DFT results

| crystal | space group | system | functional | remark | result | lab value |
|---|---|---|---|---|---|---|
| W2Al2S7O | Imm2 | - | PET-OMAD-S (machine-learned potential) | - | highest Gamma-point phonon wavenumber of the calculated cell 520.3 1/cm | - |
| NbNiGe | P4/nmm | - | MACE-MPA-0 (machine-learned potential) | - | highest Gamma-point phonon wavenumber of the calculated cell 301.5 1/cm | - |
| Mo2Al | P-3m1 | - | EAM (force field) | - | highest Gamma-point phonon wavenumber of the calculated cell 279.2 1/cm | - |
| Zn2SiTe4 | I-42m | - | r2SCAN | - | highest Gamma-point phonon wavenumber of the calculated cell 353.5 1/cm | - |
| CdInSbS | Cm | - | r2SCAN | - | highest Gamma-point phonon wavenumber of the calculated cell 272.9 1/cm | - |
| BaCu2VS4 | I222 | - | PET-OMat-S (machine-learned potential) | - | highest Gamma-point phonon wavenumber of the calculated cell 391.8 1/cm | - |
| rock-salt InN | Fm-3m | - | PBEsol | - | highest Gamma-point phonon wavenumber of the calculated cell 479.0 1/cm; Poisson's ratio ν_H in the Hill approximation 0.255; aggregate compressional wave velocity V_P 6.118 km/s; speed of sound (shear waves, polycrystal) 3.507 km/s; Debye temperature derived from elastic moduli 498.9 K | InN (P63mc): Debye temperature = 660 K (calorimetric, fit over narrow temperature range, heat capacity Debye fit) |
| NiPd3Si8 | Pm-3m | - | PBEsol | - | highest Gamma-point phonon wavenumber of the calculated cell 375.2 1/cm | - |
| Cs2FeF5 | P4/mmm | - | HSE06 | - | highest Gamma-point phonon wavenumber of the calculated cell 533.2 1/cm; largest atomic spin magnetic moment 4.231 Bohr magnetons | - |
| SbVO4 | C2 | - | PBEsol | - | highest Gamma-point phonon wavenumber of the calculated cell 873.1 1/cm | - |
| ordered CsIn0.5Ga0.5Se2 | C2 | - | LDA | - | highest Gamma-point phonon wavenumber of the calculated cell 265.2 1/cm; excess enthalpy over a mechanical mixture of C2/c CsGaSe2 and C2/c CsInSe2 4.524 meV/atom | - |
| L10 MnPd | - | -1.5% [110] uniaxial strain | PET-OMat-S (machine-learned potential) | doubtful: it relaxed to a cell whose proportions differ from the given one's by over 8% | highest Gamma-point phonon wavenumber of the calculated cell 201.7 1/cm; energy relative to the unstrained structure -0.014 meV/atom; applied uniaxial stress (σ > 0 for tension) 0.362 GPa | - |
| BeZn3SeS3 | Pmm2 | - | PBEsol | - | highest Gamma-point phonon wavenumber of the calculated cell 529.3 1/cm | - |
| I2Cl | P1 | - | PBEsol+D3(BJ) | - | highest Gamma-point phonon wavenumber of the calculated cell 305.0 1/cm | - |
| ordered Si0.75Ge0.25Cl2 | Pm | - | HSE06+D3 | - | highest Gamma-point phonon wavenumber of the calculated cell 616.6 1/cm; excess enthalpy over a mechanical mixture of Pnma SiCl2 and Pnma GeCl2 1.417 meV/atom | - |
| titanium(II) selenide | P-6m2 | - | HSE06 | - | highest Gamma-point phonon wavenumber of the calculated cell 318.0 1/cm | - |